DFT results

Formula, Space group, Case, Theory, Computed energy gap [eV]
ZrTa6C7, C2/m, "+3% biaxial strain in the (001) plane, other dimensions held", PBEsol, 0.00
C2Cl4N3P, Cmcm, at 1 GPa, DD-RSH-CAM, 6.98
Al3In3P2N3Sb, Pmm2, +1% biaxial strain in the (100) plane, MVS, 0.00
Ru6Al, R-3, on the lattice of Cu6Al, r²SCAN, 0.00
Na4Y2ScInS8, C2/m, on the lattice of Na4Y2ScInSe8, B1WC, 1.99
ordered ZnP0.5As1.5, Cmc21, -, HSE06, 0.85
Cs2NaScCl6 double perovskite, Fm-3m, -2% biaxial strain in the (001) plane, HSE06, 5.53
ordered Hf0.8Zr0.2S0.2Se1.8, P3m1, -, vdW-DF2, 0.55
C4H11NO2S, Pmn21, -, DSH, 10.23
Si5CSn4, R3m, "+1% biaxial strain in the (11-20) plane, other dimensions held", optPBE-vdW, 0.00
SnTiMoS6, P3m1, -, HSE06, 0.00
Pd6MnNiS8, P2/m, "+1% uniaxial strain along [100], other dimensions held", r²SCAN, 0.00